DFT results

crystal, symmetry, method, elastic shear modulus [GPa], Young modulus [GPa]
hexagonal Ho3Y, "P63/mmc, No. 194", GGA-PBEsol, 28, 68
monoclinic CuHgSe2, "P21/c, No. 14", r²SCAN, 14, 38
rhombohedral Ti8C4N, "R-3m, No. 166", r²SCAN, 120, 295
HfCoBe, Pnma, r²SCAN, 54, 146